rhombohedral AlCo4Ge3 (R3, rhombohedral), (2-1-13) slab by r²SCAN => surface formation energy 1.5 J/m^2